compound	symmetry	case	theory	remark	result
Ba3FeTa2O9	P-3m1	neutral Ba vacancy (site 1 of 2), 30-atom cell	HSE06 hybrid DFT	-	total spin moment per cell 10 μ_B; largest single-site spin moment (m_max) 4.153 μ_B
MgZn5S2Se4	Cm	neutral Zn vacancy (site 3 of 5), 24-atom cell	OFR2	doubtful: the moment doesn't fit the electron count, so bands are partly filled on this k-mesh	total spin moment per cell 1.357 μ_B; largest single-site spin moment (m_max) 0.194 μ_B
ordered InP0.5As0.5	Pmm2	neutral antisite indium on the phosphorus sublattice (In_P) (site 2 of 3), 32-atom supercell	r2SCAN meta-GGA	doubtful: the moment doesn't fit the electron count, so bands are partly filled on this k-mesh	total spin moment per cell 1.781 μ_B; largest single-site spin moment (m_max) 0.275 μ_B
RbMnCl2Br	I4/mcm	neutral Cl vacancy, 30-atom cell	DFT (PBEsol)	doubtful	total spin moment per cell 0.019 μ_B; largest single-site spin moment (m_max) 4.176 μ_B
hexagonal Ga2S3	P61	Mn substituting for Ga (site 1 of 2), 1 in 12	r2SCAN meta-GGA	-	total spin moment per cell 4 μ_B; largest single-site spin moment (m_max) 4.062 μ_B
barium manganese zinc selenide BaMnZnSe3	Cmcm	-	DFT-LDA	-	total spin moment per cell 30 μ_B; largest single-site spin moment (m_max) 4.565 μ_B
cesium chromium selenide CsCr5Se8	C2/m	neutral chromium self-interstitial (Cr_i), 28-atom supercell	r2SCAN meta-GGA	-	total spin moment per cell 36 μ_B; largest single-site spin moment (m_max) 3.843 μ_B
BaThP2O8	C2/c	neutral thorium monovacancy (V_Th), 48-atom supercell	mTASK	-	total spin moment per cell 3.957 μ_B; largest single-site spin moment (m_max) 0.615 μ_B
KMnSbI6	P312	neutral antisite antimony on the iodine sublattice (Sb_I), 27-atom supercell	r2SCAN meta-GGA	doubtful: the run may have ended in a false, metastable or unconverged electronic or spin state	total spin moment per cell 15 μ_B
magnesium boron nitride	P4/mmm	silicon-on-nitrogen substitution (Si_N) (6-fold site), site fraction 1/24	TASK	-	total spin moment per cell 1.032 μ_B; largest single-site spin moment (m_max) 0.219 μ_B
full-Heusler LiRhGa2	-	iron-on-rhodium substitution (Fe_Rh), site fraction 1/8	DFT (PBEsol)	doubtful	total spin moment per cell 1.339 μ_B
2H-ScCuO2	P63/mmc	Re substituting for Sc, 12.5% Re	DFT-LDA	-	total spin moment per cell 2 μ_B; largest single-site spin moment (m_max) 1.006 μ_B
Mn3Pt intermetallic	Pm-3m	rhenium-on-manganese substitution (Re_Mn), site fraction 1/24	r2SCAN meta-GGA	doubtful: the cells may be in different spin or electronic states, so their differences needn't come from the stated change	total spin moment per cell 77.64 μ_B
LiThNSe	R-3m	cadmium-on-lithium substitution (Cd_Li), site fraction 1/8	EV93	doubtful	total spin moment per cell 0.998 μ_B
barium lanthanum ruthenium oxide Ba2LaRuO6	P-1	yttrium-on-barium substitution (Y_Ba), site fraction 1/6	DFT (PBEsol)	not the ground state	total spin moment per cell 8 μ_B
zinc blende beryllium selenide	F-43m	bismuth-on-selenium substitution (Bi_Se), site fraction 1/27	r2SCAN meta-GGA	-	total spin moment per cell 1 μ_B; largest single-site spin moment (m_max) 0.179 μ_B